Simulation summary

crystal	case	method	remark	quadrupole coupling C_Q of ¹¹⁵In [MHz]
InGaZnO4 quenched into the amorphous state at 3 K ps⁻¹	In atom (bonded to 6 O at 2.06 to 2.30 Å), quenched, defect-free, sample ID 5	r2SCAN with semicore states	such values missed their lab check, which had only other elements; a learned potential made the glass	-169